DFT results

β-Si3N4 in P63/m, Si on N's site next to a vacancy of N, charge +2, on the N site with 3 Si at 1.73 to 1.74 Å and the N site with 3 Si at 1.73 Å
functional: r2SCAN
remark: such values missed their lab check
initial-state ΔBE(N 1s) vs. defect-free crystal (single atom at r = 3.6 Å from defect center): 1.27 eV
initial-state ΔBE(N 1s) vs. defect-free crystal (single atom at r = 3.8 Å from defect center): 1.18 eV
initial-state ΔBE(N 1s) vs. defect-free crystal (single atom at r = 4.1 Å from defect center): 1.08 eV
initial-state ΔBE(N 1s) vs. defect-free crystal (single atom at r = 5.6 Å from defect center): 2.33 eV

2H-aluminum nitride, Al interstitial (Al_i), in the q = +3 charge state
functional: r2SCAN
remark: such values missed their lab check
initial-state ΔBE(N 1s) vs. defect-free crystal (single atom at r = 1.8 Å from defect center): 1.65 eV
initial-state N 1s core-level shift (CLS) in binding energy vs. pristine bulk, mean over 2 atoms 2.0 Å from the defect centre: 2.38 eV
initial-state N 1s core-level shift (CLS) in binding energy vs. pristine bulk, mean over 2 atoms 2.1 Å from the defect centre: 2.45 eV
initial-state ΔBE(N 1s) vs. defect-free crystal (single atom at r = 2.5 Å from defect center): 1.98 eV
initial-state ΔBE(N 1s) vs. defect-free crystal (single atom at r = 3.6 Å from defect center): 1.23 eV
initial-state ΔBE(N 1s) vs. defect-free crystal (single atom at r = 4.1 Å from defect center): 2.36 eV

wurtzite GaN in P63mc, B on Ga's site, charge 0
functional: r2SCAN
remark: such values missed their lab check
initial-state N 1s core-level shift (CLS) in binding energy vs. pristine bulk, mean over 4 atoms 1.7 Å from the defect centre: 0.21 eV
initial-state ΔBE(N 1s) vs. defect-free crystal (single atom at r = 3.3 Å from defect center): -0.15 eV

sinoite (disilicon dinitride oxide), B–vacancy defect pair (B_Si–V_N), in the q = 0 charge state
functional: r2SCAN
remark: such values missed their lab check
initial-state ΔBE(N 1s) vs. defect-free crystal (single atom at r = 3.6 Å from defect center): 0.01 eV
initial-state ΔBE(O 1s) vs. defect-free crystal (single atom at r = 3.6 Å from defect center): 0.02 eV
initial-state ΔBE(N 1s) vs. defect-free crystal (single atom at r = 3.8 Å from defect center): -0.11 eV
initial-state ΔBE(Si 2p) vs. defect-free crystal (single atom at r = 4.2 Å from defect center): -0.17 eV
initial-state ΔBE(N 1s) vs. defect-free crystal (single atom at r = 4.4 Å from defect center): 0.12 eV